{"formula": "GaAl₄AsSb₄", "sg": "Imm2, no. 44", "xc": "r²SCAN+SOC", "theoretical direct band gap [eV]": 0.825}
{"formula": "InGaTe3", "sg": "P21/c", "case": "(001) surface, 11.0 Å film", "xc": "HSE06", "theoretical direct band gap [eV]": 1.542}